crystal, case, theory, remark, result
Ge monovacancy near the interface between GeO2 and Ge(001), "0.1 Å deep in the a-GeO2 layer measured from interface 2, bonded to 1 Ge and 3 O", HSE06, one site in one model; the carrier is trapped on other atoms nearby, "net magnetic moment (spin only) in charge state +1 1 μ_B; shortest interatomic distance across the vacant site, O-Ge, for charge state q = +1 1.75 Å; peak single-atom spin from Hirshfeld population analysis, on Ge, in the +1 charge state 0.38 μ_B"
interstitial O near the monoclinic HfO2(001)/amorphous SiO2 interface, "0.1 Å beyond interface 1 into m-HfO2, bonded neighbors 1 O at defect charge +2 and 2 Si at defect charge -2", HSE06, one site in one model; the defect moves or rebonds away from this site; its depth differs with its charge, "net magnetic moment (spin only) in charge state +2 2 μ_B; closest-neighbor bond length of the O atom, to another O, charge state +2 1.191 Å; Q(O) from IAO analysis, charge state +2 0.01 e; peak single-atom spin from Hirshfeld population analysis, on O, in the +2 charge state 0.99 μ_B"
interstitial F near the interface of amorphous Al2O3 on amorphous InGaZnO4, "0.2 Å into the amorphous Al2O3 from interface 1, bonded to 2 Al at charge +1, bonded to 3 Al at charge -1", HSE06, one site in one model, "net magnetic moment (spin only) in charge state 0 1 μ_B; F–Al bond length, the shortest bond of the F atom, in charge state 0 1.917 Å; Q(F) from IAO analysis, charge state 0 -0.49 e; peak single-atom spin from Hirshfeld population analysis, on O, in the 0 charge state 0.45 μ_B"
C interstitial near the nitrided SiO2/4H-SiC interface on the polar faces, "0.6 Å into the amorphous SiO2 from interface 2, the C face, (000-1), of 4H-SiC against nitrided SiO2, bonded to 1 C + 3 Si at charge +2, bonded to 1 C + 2 Si at charge -4", HSE06, one site in one model; its rebonding leaves an atom further out short of a bond; the defect moves or rebonds away from this site, "net magnetic moment (spin only) in charge state -4 0.00 μ_B; closest-neighbor bond length of the C atom, to another C, charge state -4 1.486 Å; Q(C) from IAO analysis, charge state -4 -1.00 e"
"O vacancy with 2 neighboring O replaced by 2 N, near the a-SiO2/a-InGaZnO4 interface", "depth in a-InGaZnO4 = 3.3 Å, relative to interface 1", HSE06, one site in one model, "net magnetic moment (spin only) in charge state +4 2 μ_B; peak single-atom spin from Hirshfeld population analysis, on N, in the +4 charge state 1.06 μ_B"
O-vacancy–N complex near the interface of La-doped HfO2/SiO2 on Si(001), "0.2 Å on the HfO2 side of interface 2, the first interface of SiO2 with HfO2", HSE06, one site in one model, "net magnetic moment (spin only) in charge state 0 1 μ_B; N–Si bond length, the shortest bond of the N atom, in charge state 0 1.694 Å; Q(N) from IAO analysis, charge state 0 -0.70 e; peak single-atom spin from Hirshfeld population analysis, on N, in the 0 charge state 0.75 μ_B"
extra silver atom in amorphous hydrogenated silicon carbide (a-SiC:H) with H content of 42%, "q = 0, mean over supercells", r2SCAN, the glass is a bond-switching model; charge or spin leaves the guest in some cells, total magnetic moment at the transition state of migration 1 μ_B; d_NN(Ag) at the migration transition state 1.96 Å; strain energy of the glass at the transition state of migration 0.74 eV
H interstitial near the amorphous HfO2/amorphous In2O3 interface, "distance to interface 1 = 0.9 Å, in a-In2O3, CN(O) = 1 at q = +1, CN(In) = 2 at q = -1", HSE06, one site in one model; its depth differs with its charge, "net magnetic moment (spin only) in charge state -1 0.00 μ_B; H–In bond length, the shortest bond of the H atom, in charge state -1 1.944 Å; Q(H) from IAO analysis, charge state -1 -0.20 e"
H interstitial near the o-Hf0.5Zr0.5O2(100)/a-Al2O3 interface, "distance to interface 2 = 5.4 Å, in a-Al2O3, CN(O) = 1 at q = +1, CN(Al) = 2 at q = -1", HSE06, one site in one model; its depth differs with its charge, "net magnetic moment (spin only) in charge state -1 0.00 μ_B; H–Al bond length, the shortest bond of the H atom, in charge state -1 1.613 Å; Q(H) from IAO analysis, charge state -1 -0.25 e"
one H atom on free-standing monolayer 1H-WSe2 with one Se vacancy in the upper face, where it lands from below, rev-vdW-DF2 on r2SCAN+rVV10 geometries, -, total m_spin 1 μ_B
Ga-site W with added F close to the a-HfO2/a-InGaZnO4 interface, "depth in a-InGaZnO4 = 2.8 Å, relative to interface 1", HSE06, one site in one model; its depth differs with its charge, net magnetic moment (spin only) in charge state +2 0.00 μ_B
a Ga vacancy near the interface of Si3N4 on the polar faces of Al0.25Ga0.75N, "3.9 Å into the Al0.25Ga0.75N from interface 2, the N face, (000-1), of Al0.25Ga0.75N against Si3N4, at a site bonded to 4 N", HSE06, one site in one model; the defect moves or rebonds away from this site, "net magnetic moment (spin only) in charge state -2 1 μ_B; shortest N···N separation across the vacancy, charge state -2 2.94 Å; peak single-atom spin from Hirshfeld population analysis, on N, in the -2 charge state 0.73 μ_B"
H-decorated V_O near the interface between Al2O3 and GaN(0001), "a-Al2O3/GaN(0001) Ga-face, interface 1, 2.7 Å into the a-Al2O3", HSE06, one site in one model, "net magnetic moment (spin only) in charge state -1 0.00 μ_B; H–Al bond length, the shortest bond of the H atom, in charge state -1 1.673 Å; Q(H) from IAO analysis, charge state -1 -0.27 e"
an In vacancy near the interface of pseudomorphic In0.5Ga0.5As on InP(001), "2.2 Å into the In0.5Ga0.5As from interface 1, at a site bonded to 4 As", HSE06, one site in one model; a broken-symmetry spin state, "net magnetic moment (spin only) in charge state -1 0.00 μ_B; shortest As···As separation across the vacancy, charge state -1 3.70 Å; peak single-atom spin from Hirshfeld population analysis, on As, in the -1 charge state -0.49 μ_B"
near-interface V_Al in a pseudomorphic Al0.25Ga0.75N/GaN(0001) heterostructure, "d = 6.1 Å into Al0.25Ga0.75N from interface 2, (000-1) N-face of GaN abutting Al0.25Ga0.75N, NN: 4 N", HSE06, one site in one model; the defect moves or rebonds away from this site, "net magnetic moment (spin only) in charge state +4 1 μ_B; shortest N···N separation across the vacancy, charge state +4 1.26 Å; peak single-atom spin from Hirshfeld population analysis, on N, in the +4 charge state 0.76 μ_B"
interstitial O near the interface of amorphous Al2O3 on bixbyite In2O3(001), "7.5 Å into the bixbyite In2O3 from interface 1, bonded to 1 In + 2 O at charge +2, bonded to 4 In at charge -2", HSE06, one site in one model; the defect moves or rebonds away from this site; its depth differs with its charge, "net magnetic moment (spin only) in charge state -1 1 μ_B; O–In bond length, the shortest bond of the O atom, in charge state -1 2.092 Å; Q(O) from IAO analysis, charge state -1 -0.82 e; peak single-atom spin from Hirshfeld population analysis, on O, in the -1 charge state 0.61 μ_B"
O vacancy near the interface of Hf0.5Zr0.5O2/SiO2 on the (001) surface of Si, "lower Si(001) face, interface 4 with a-SiO2, site 1.0 Å into the SiO2, bonded to 2 Si", HSE06, one site in one model, "net magnetic moment (spin only) in charge state +2 0.00 μ_B; shortest Si···Si separation across the vacancy, charge state +2 3.24 Å"
O vacancy near the amorphous ZrO2/amorphous Al2O3 interface, "z = 3.2 Å into a-ZrO2 (z = 0 at interface 1), bonding neighbors: 3 Zr", HSE06, one site in one model, "net magnetic moment (spin only) in charge state +1 1 μ_B; shortest Zr···Zr separation across the vacancy, charge state +1 3.28 Å; peak single-atom spin from Hirshfeld population analysis, on Zr, in the +1 charge state 0.31 μ_B"
an As vacancy with added 2 H near the interface of Al2O3 on cation-terminated In0.5Ga0.5As(001), "2.0 Å into the In0.5Ga0.5As from interface 1, the upper cation-terminated (001) face of In0.5Ga0.5As against Al2O3", HSE06, one site in one model, net magnetic moment (spin only) in charge state -1 0.00 μ_B
near-interface N_O in an a-HfO2/a-In3GaZn2O8 stack, "2.6 Å deep in the a-In3GaZn2O8 layer measured from interface 1, bonded to 3 In and 1 Zn", HSE06, one site in one model; its depth differs with its charge, "net magnetic moment (spin only) in charge state +4 1 μ_B; N–O bond length, the shortest bond of the N atom, in charge state +4 1.286 Å; Q(N) from IAO analysis, charge state +4 0.11 e; peak single-atom spin from Hirshfeld population analysis, on N, in the +4 charge state 0.51 μ_B"
one NO molecule on suspended monolayer 1H-MoS2 with a vacancy of one Mo atom and all six S atoms bonded to it, dissociated and chemically bound to the sheet, HSE06-D3(BJ) on r2SCAN+rVV10 geometries, "one such state, which may not be the lowest", "total m_spin 1 μ_B; magnitude of the largest atomic moment opposing the main one, in its PAW sphere 0.50 μ_B; largest absolute atomic moment inside the PAW augmentation sphere 0.95 μ_B; calculated Γ-point band gap (74-atom sheet supercell) 0.95 eV"
V_N–F complex near the Si3N4/polar GaN interface, "a-Si3N4/GaN(0001) Ga-face, interface 1, 5.1 Å into the a-Si3N4", HSE06, one site in one model, "net magnetic moment (spin only) in charge state 0 0.00 μ_B; F–Si bond length, the shortest bond of the F atom, in charge state 0 1.605 Å; Q(F) from IAO analysis, charge state 0 -0.55 e"
N on O's site with added H near the interface of amorphous Al2O3 on amorphous In3GaZn2O8, 0.1 Å into the amorphous In3GaZn2O8 from interface 1, HSE06, one site in one model, net magnetic moment (spin only) in charge state +2 0.00 μ_B
single Ag impurity atom in glassy SiOₓ with x = 1.5, "total cell charge +1, mean over cells of the lowest-energy site", r2SCAN, the glass is a bond-switching model, N↑ − N↓ 0.0 μ_B
an S vacancy with added NH near the interface of amorphous HfO2 on monolayer WS2, 1.5 Å into the monolayer WS2 from interface 1, HSE06+D3(BJ), one site in one model; the passivant doesn't stay bonded at the defect, net magnetic moment (spin only) in charge state +2 0.00 μ_B
interstitial H near the interface of SiO2 on Si(001), "2.7 Å into the amorphous SiO2 from interface 1, bonded to 1 O at charge +1, bonded to 1 Si at charge -1", HSE06, one site in one model, "net magnetic moment (spin only) in charge state 0 1 μ_B; Q(H) from IAO analysis, charge state 0 0.01 e; peak single-atom spin from Hirshfeld population analysis, on H, in the 0 charge state 0.75 μ_B"
"F/graphene (one F atom, pristine free-standing sheet)", where the atom lands, RPBE-D3(0) on r2SCAN+rVV10 geometries, the spin state depends on the k-mesh, total m_spin 0.00 μ_B
regular Si-Si bond with added NH near the interface of SiO2 on relaxed Si0.25Ge0.75(001), "d_int = 0.7 Å (in Si0.25Ge0.75, from interface #2)", HSE06, one site in one model; its rebonding leaves an atom further out short of a bond, net magnetic moment (spin only) in charge state -2 0.00 μ_B
an O vacancy with added H near the interface of orthorhombic Hf0.5Zr0.5O2(100) on amorphous SiO2, 0.3 Å into the orthorhombic Hf0.5Zr0.5O2 from interface 2, HSE06, one site in one model; the passivant doesn't stay bonded at the defect; its depth differs with its charge, "net magnetic moment (spin only) in charge state +3 0.00 μ_B; H–O bond length, the shortest bond of the H atom, in charge state +3 0.972 Å; Q(H) from IAO analysis, charge state +3 0.46 e"
O vacancy near the amorphous SiO2/β-Ga2O3(-201) interface, "1.0 Å into the β-Ga2O3 from interface 1, at a site bonded to 3 Ga + 1 Si", HSE06, one site in one model, "net magnetic moment (spin only) in charge state +2 0.00 μ_B; shortest Ga···Ga separation across the vacancy, charge state +2 3.40 Å"
a Si vacancy near the interface of Al2O3 on 4H-SiC(0001), "5.9 Å into the 4H-SiC from interface 1, the Si face, (0001), of 4H-SiC against Al2O3, at a site bonded to 4 C", HSE06, one site in one model; the defect moves or rebonds away from this site, "net magnetic moment (spin only) in charge state 0 2 μ_B; shortest C···C separation across the vacancy, charge state 0 1.56 Å; peak single-atom spin from Hirshfeld population analysis, on C, in the 0 charge state 0.48 μ_B"
one Br atom on free-standing monolayer h-BN with a four-atom hole (one N and its three neighbours) whose 6 rim atoms each carry one H, where it lands, RPBE-D3(0) on r2SCAN+rVV10 geometries, -, total m_spin 1 μ_B